Calculations on MgBNi3 (Pm-3m) (on the lattice of MgCNi3) with LDA yield a D(E) averaged from about 0.2 eV below to about 0.2 eV above EF of 0.708 states/eV per atom and a largest single-site spin moment (m_max) of 0.000 Bohr magnetons.
Calculations on rock-salt ScSe (Fm-3m) with r2SCAN yield a D(E) averaged from about 0.2 eV below to about 0.2 eV above EF of 0.602 states/eV per atom, an average Fermi velocity of 6.649 10⁵ m/s, a direction-averaged Drude plasma frequency of 6.022 eV and an orientationally averaged ρλ figure of merit of 9.534 10⁻¹⁶ Ω m².
Calculations on delta-TiH₂ ((001)-plane biaxial strain: -1.5%) with r2SCAN yield a D(E) averaged from about 0.2 eV below to about 0.2 eV above EF of 0.439 states/eV per atom, an average Fermi velocity of 2.236 10⁵ m/s, a direction-averaged Drude plasma frequency of 3.069 eV, an ωp (basal plane) of 3.096 eV, an intraband plasma energy for polarisation parallel to the c axis of 3.013 eV and an orientationally averaged ρλ figure of merit of 13.86 10⁻¹⁶ Ω m².
With SCAN, we obtain for full-Heusler ZrNi₂Ga a D(E) averaged from about 0.2 eV below to about 0.2 eV above EF of 0.745 states/eV per atom and an average Fermi velocity of 3.384 10⁵ m/s.